DFT results

Within B3LYP-D4/C-PCM with no outer waters, the [Zr(C₂O₄)(OH)₃(H₂O)]⁻ anion in water (distorted octahedral, singlet, ligand bound by 2 carboxyl O; ligand, in any protonation state: oxalate) is found to have a distance from the most positive H to its bonded O atom of 0.971 Å, a vibrational ZPE of 225.0 kJ mol⁻¹ and a Zr coordination number of 6.